Calculated properties

| compound | space group | theory | remark | highest-frequency Γ mode without LO–TO splitting [cm^-1] |
|---|---|---|---|---|
| tetragonal CuV2Zn | P4mm, no. 99 | PET-MAD-S 1.6 (machine-learned potential) | without LO-TO splitting | 288 |
| cubic AlCo3 | Fm-3m, no. 225 | DFT-LDA | without LO-TO splitting | 369 |
| rhombohedral Cl6CsLaNa2 | R3, no. 146 | HISS | without LO-TO splitting | 250 |
| hexagonal RhSiTi | P6_3/mmc, no. 194 | HSE | without LO-TO splitting | 351 |